the reaction Al(dmap)(CH3)2* → Al(dmap)(CH3)* + CH3* on Al-terminated Ni2Al3(10-11) (dmap: 1-dimethylamino-2-propoxide) was studied in optB88-vdW//rev-vdW-DF2 (remark: the same calculation in rev-vdW-DF2 missed its lab check; the saddle has no imaginary mode on a rigid slab), where its intrinsic activation energy of the surface step, from the adsorbed reactant equals 0.37 eV and its TS energy vs. gas-phase reactant equals -1.31 eV. Within RPBE//rev-vdW-DF2, CHCOH* → CCOH* + H* on Ir(100) is found to have an intrinsic activation energy of the surface step, from the adsorbed reactant of 1.13 eV and a TS energy vs. gas-phase reactant of -2.37 eV. Within RPBE//rev-vdW-DF2, the reaction Ru(acac)2(CO)2* → Ru(acac)2(CO)* + CO* on Ru(0001) precovered with 5.7 NH per nm² (1.59 nm² cell, acac: acetylacetonate) (remark: the reactant is unbound in this method, so this means little) is found to have an intrinsic activation energy of the surface step, from the adsorbed reactant of 0.31 eV. Within r²SCAN+rVV10//rev-vdW-DF2, the reaction Rh(CH2CHCHCH2)(Cp)* → Rh(CH2CHCCH2)(Cp)* + H* on Rh(111) (remark: the same calculation in rev-vdW-DF2 missed its lab check; an adsorbate's ring lies on the surface, and has nearly left its metal; the slab's lower magnetic state isn't used) is found to have an intrinsic activation energy of the surface step, from the adsorbed reactant of 0.60 eV. SiHCl3* dissociation to SiHCl2* + Cl* on the (111) face of Si-terminated CoSi2 carrying 3.4 acetylacetonate per nm² (1.49 nm² cell, acac: acetylacetonate) was studied in RPBE//rev-vdW-DF2 (remark: the layer rearranges into a lower form than its reference; the layer has a lower arrangement that the search missed; the barrier may be too high, as the path starts above the reactants' lowest state; counts from the reactant's rearranged layer; the top may be too high, as its layer is in a higher form than the reactant's; the barrier may be too low, as DFT didn't follow the whole path; the reactant is unbound in this method, so this means little), where its intrinsic activation energy of the surface step, from the adsorbed reactant equals 2.76 eV. the reaction Ru(chd)(CO)3* → Ru(cyclo[CH2CHCHCHCHCH])(CO)3* + H* on Al-terminated RuAl(100) precovered with 22.3 Ru per nm² (1.61 nm² cell, chd: 1,3-cyclohexadiene) was studied in optB88-vdW//rev-vdW-DF2 (remark: the same calculation in rev-vdW-DF2 missed its lab check on clean surfaces' barriers; the surface itself rearranges; the layer rearranges into a higher form than its reference, and a lower one may exist; an adsorbate's ring lies on the surface, and has nearly left its metal; it may split as it lands; the program warned about an electronic state; the search may have missed a lower arrangement of the layer; further bonds break past the saddle), where its intrinsic activation energy of the surface step, from the adsorbed reactant equals 0.34 eV. Within r²SCAN+rVV10//rev-vdW-DF2, CH3CH(CH3)OH* dissociation to CH3C(CH3)OH* + H* on CH2CHCH2/Mo(110) with 2.7 CH2CHCH2 species/nm² (A = 1.12 nm²) (remark: the same calculation in rev-vdW-DF2 missed its lab check on clean surfaces' barriers) is found to have an intrinsic activation energy of the surface step, from the adsorbed reactant of 1.21 eV, a TS energy vs. gas-phase reactant of 0.38 eV and an E_TS(covered) − E_TS(clean), both relative to the gas phase of 0.66 eV. bond cleavage in adsorbed SiBr3Cl yielding SiBr3* + Cl* on the Mo/Si termination of tetragonal MoSi2(110) was studied in r²SCAN+rVV10//rev-vdW-DF2 (remark: the same calculation in rev-vdW-DF2 missed its lab check; the barrier may be too low, as DFT didn't follow the whole path), where its intrinsic activation energy of the surface step, from the adsorbed reactant equals 0.43 eV and its TS energy vs. gas-phase reactant equals -1.88 eV. dissociation of adsorbed CH3CHCH2 into CH3CCH2* and H* on Al-terminated NiAl(100) was studied in r²SCAN+rVV10//rev-vdW-DF2 (remark: the same calculation in rev-vdW-DF2 missed its lab check), where its intrinsic activation energy of the surface step, from the adsorbed reactant equals 1.15 eV and its TS energy vs. gas-phase reactant equals -0.65 eV.